Computed values

Compound & Space group & System & Functional & Remark & Result \\
\hline
TaSiC2 & P63mc & +4.5% [1-100] uniaxial strain & MACE-MPA-0 (machine-learned potential) & - & energy relative to the unstrained cell 14.16 meV/atom; uniaxial stress, positive in tension 8.208 GPa \\
K4PtNi & R-3m & +2% uniaxial strain along [1-100] & PET-OMat-S (machine-learned potential) & - & energy relative to the unstrained cell 0.387 meV/atom; uniaxial stress, positive in tension 0.177 GPa \\
In3Ga3S2Se4 & Cm & -1% uniaxial strain along [100] & SevenNet-0+D3(BJ) (machine-learned potential) & - & energy relative to the unstrained cell 0.290 meV/atom; uniaxial stress, positive in tension -0.366 GPa \\
ordered Sn0.5Ge0.5O2 & P-421m & +3.38% shear deformation between [100] and [001] & DFT-PBEsol & - & energy relative to the unstrained cell 4.053 meV/atom; shear stress 3.533 GPa \\
MoSeTe & P-6m2 & -2% biaxial strain in the (0001) plane & rev-vdW-DF2 & - & energy relative to the unstrained cell 11.11 meV/atom; mean in-plane stress, positive in tension -3.920 GPa \\
Sr2RuSnO6 & I4/m & +3% [110] uniaxial strain & MACE-MPA-0 (machine-learned potential) & - & energy relative to the unstrained cell 5.790 meV/atom; uniaxial stress, positive in tension 4.561 GPa \\
Cd5HgS6 & Cm & (001) plane strained biaxially by +1% & Stillinger-Weber (force field) & - & energy relative to the unstrained cell 2.053 meV/atom; mean in-plane stress, positive in tension 1.306 GPa \\
ordered Sn0.5Si1.5GeC & Pm & +2.4% shear deformation between [001] and [010] & DFT-PBEsol & - & energy relative to the unstrained cell 1.490 meV/atom; shear stress 1.277 GPa \\
ordered InP0.5As0.5 & I-42d & +1% [001] uniaxial strain & DFT-PBE & - & energy relative to the unstrained cell 0.372 meV/atom; uniaxial stress, positive in tension 0.493 GPa \\
K3Cd2Cl7 & I4/mmm & (100) plane strained biaxially by -1.5% & MACE-MPA-0 (machine-learned potential) & - & energy relative to the unstrained cell 1.928 meV/atom; mean in-plane stress, positive in tension -0.695 GPa \\
Y3TaO7 & Cmcm & (001)-plane biaxial strain: +2%, cell clamped out of plane & DFT-PBE & doubtful & energy relative to the unstrained cell 10.63 meV/atom \\
Ba3HfTi2O9 & Cm & (001) plane strained biaxially by -1.5% & DFT-PBEsol & - & energy relative to the unstrained cell 6.739 meV/atom; mean in-plane stress, positive in tension -5.514 GPa \\